First-principles data

Calculations on Mg2Pt (Pnma) with DFT-r2SCAN yield a net magnetic moment μ of 0.00 μ_B/atom. When Fe2B (I4/mcm) is measured, the saturation moment per atom is 1.27 μB (CuAl2 type). Calculations on tetragonal Fe2B (I4/mcm) with DFT-r2SCAN yield a net magnetic moment μ of 1.55 μ_B/atom. With r2SCAN+U, we obtain for Sr4CoNbO8 (Cmmm) a net magnetic moment μ of 0.00 μ_B/atom. With DFT-r2SCAN, we obtain for LaPtSi (I4_1md) a net magnetic moment μ of 0.00 μ_B/atom.